r²SCAN+D3(BJ) run on orthorhombic AuLa5Rh2 (Fmmm, No. 69), neutral Au on the Rh site (site 1 of 2), 32-atom cell finished: density of states within about 0.4 eV of the Fermi level = 1.031 states/eV per atom
AM05 run on AlB2-type B2Mo, Cu at the Mo position, 25% Cu finished: density of states within about 0.4 eV of the Fermi level = 0.435 states/eV per atom
r²SCAN run on tetragonal Al2YZn2 (I4/mmm, No. 139), neutral Y on the Al site, 25-atom cell finished: density of states within about 0.4 eV of the Fermi level = 0.334 states/eV per atom
GGA-PBEsol run on cubic Pt (Fm-3m, No. 225), substitutional Nb dopant, 3.7% Nb finished: density of states within about 0.4 eV of the Fermi level = 1.277 states/eV per atom
r²SCAN run on Mn3Pd4Zn (I4/mmm) finished: density of states within about 0.4 eV of the Fermi level = 0.292 states/eV per atom, largest spin moment on one atom = 4.241 μB
HSE12 run on rhombohedral CoPdSi4 (R-3m, No. 166) finished: density of states within about 0.4 eV of the Fermi level = 0.143 states/eV per atom
MS0 run on hexagonal ScTe (P6_3/mmc, No. 194), Cl at the Te position (site 2 of 2), 1 in 16 finished: density of states within about 0.4 eV of the Fermi level = 0.632 states/eV per atom
rSCAN run on monoclinic Al6NbW (C2/m, No. 12), neutral C in an interstitial position, 24-atom cell finished: density of states within about 0.4 eV of the Fermi level = 0.344 states/eV per atom